DFT results

## cuprite (Cu2O), 4 GPa
DFT (r2SCAN) results
lattice constant a: 4.217 Å
density: 6.339 g/cm³
mean distance to the nearest neighbour: 1.826 Å
shortest distance from Cu to its first shell of neighbours: 1.826 Å
longest distance from Cu to its first shell of neighbours: 1.826 Å
change in volume: -2.877 %
expt.: Cu2O (Pn-3m) at ambient pressure: density 6 g/cm³ (293 to 298 K); Cu2O (cuprite, Pn-3m) at ambient pressure: a = 4.27 Å

## Fe3Sb (Pm-3m)
DFT-PBE results
energy of formation: 0.13 eV/atom